First-principles data

| crystal | system | theory | remark | upper limit to log₁₀ k at 100 °C (high-pressure limit, k in cm³ molecule⁻¹ s⁻¹) | upper limit to log₁₀ k at 200 °C (high-pressure limit, k in cm³ molecule⁻¹ s⁻¹) | upper limit to log₁₀ k at 300 °C (high-pressure limit, k in cm³ molecule⁻¹ s⁻¹) | upper limit to log₁₀ k at 400 °C (high-pressure limit, k in cm³ molecule⁻¹ s⁻¹) |
|---|---|---|---|---|---|---|---|
| gas-phase addition reaction Ru[C(CH2)3](CO)2 + SiH2Cl2 → RuH(SiHCl2)[C(CH2)3](CO)2 | tmm: trimethylenemethane | collision theory for hard spheres 5 Å across | not checked against measurements; no saddle was found, and the real rate may be far lower; may be far slower at low pressure | -9.6 | -9.5 | -9.5 | -9.4 |
| insertion channel of the gas-phase SiCl2 + AlH(CH3)2 reaction leading to Al(SiHCl2)(CH3)2 | - | collision theory for hard spheres 5 Å across | not checked against measurements; no saddle was found, and the real rate may be far lower; may be far slower at low pressure; a second search found a slower path, over a saddle | -9.4 | -9.4 | -9.3 | -9.3 |
| gas-phase oxidative addition Ir(hfac)(CO) + H2 → IrH2(hfac)(CO) | hfac: hexafluoroacetylacetonate | collision theory for hard spheres 5 Å across | not checked against measurements; no saddle was found, and the real rate may be far lower; may be far slower at low pressure | -8.8 | -8.8 | -8.7 | -8.7 |
| gas-phase protolysis Co(acac)2 + N2H4 → Co(NH2NH)(acac) + Hacac | Hacac: acetylacetone (enol), acac: acetylacetonate | collision-limit rate theory on PBE0-D3(BJ)//ωB97X-D3(BJ) | the same calculation in ωB97M-V missed its lab check on rates; no saddle was found, and the real rate may be far lower; a ground state's spin is unsure | -26.1 | -22.0 | -19.4 | -17.5 |
| gas-phase reaction AlCl3 + H2O2 → Al(OOH)Cl2 + HCl | - | collision-limit rate theory on ωB97M-V//ωB97X-D3(BJ) | this method missed its lab check on rates; no saddle was found, and the real rate may be far lower; a second search found a slower path, over a saddle | -10.3 | -10.2 | -10.1 | -10.0 |
| exchange reaction HfI4(g) + Al(CH3)2Cl(g) → HfClI3(g) + Al(CH3)2I(g) | - | collision-limit rate theory on PW6B95-D3(BJ)//ωB97X-D3(BJ) | not checked against measurements; no saddle was found, and the real rate may be far lower | -9.7 | -9.6 | -9.6 | -9.5 |
| the gas-phase protolysis Al(CH3)2Cl + CH3OH → Al(CH3O)(CH3)2 + HCl | - | collision-limit rate theory on ωB97M-V//ωB97X-D3(BJ) | this method missed its lab check on rates; no saddle was found, and the real rate may be far lower | -14.1 | -13.3 | -12.7 | -12.3 |
| exchange reaction CuCl(g) + Zn(C2H5)2(g) → Cu(C2H5)(g) + Zn(C2H5)Cl(g) | - | collision theory for hard spheres 5 Å across | not checked against measurements; no saddle was found, and the real rate may be far lower | -9.5 | -9.5 | -9.4 | -9.4 |
| exchange reaction ScBr3(g) + AlH(CH3)2(g) → ScHBr2(g) + Al(CH3)2Br(g) | - | collision-limit rate theory on r2SCAN-D4//ωB97X-D3(BJ) | not checked against measurements; no saddle was found, and the real rate may be far lower; the pair may be trapped as a complex | -16.6 | -14.8 | -13.7 | -12.8 |
| exchange reaction Zn(C2H5)2(g) + BH3(g) → ZnH(C2H5)(g) + BH2CH2CH3(g) | - | collision theory for hard spheres 5 Å across | not checked against measurements; no saddle was found, and the real rate may be far lower | -9.2 | -9.2 | -9.1 | -9.1 |
| gas-phase ligand exchange AlCl3 + Al(N(CH3)2)3 → Al(N(CH3)2)Cl2 + Al(N(CH3)2)2Cl | - | collision theory for hard spheres 5 Å across | not checked against measurements; no saddle was found, and the real rate may be far lower; the pair may be trapped as a complex | -9.6 | -9.5 | -9.5 | -9.5 |
| the gas-phase protolysis Cu(Me-amd) + CH3OH → Cu(CH3O) + HMe-amd | HMe-amd: N,N'-dimethylacetamidine, Me-amd: N,N'-dimethylacetamidinate | collision-limit rate theory on r2SCAN-D4//ωB97X-D3(BJ) | the same calculation in ωB97M-V missed its lab check on rates; no saddle was found, and the real rate may be far lower; the pair may be trapped as a complex | -15.4 | -13.9 | -12.9 | -12.2 |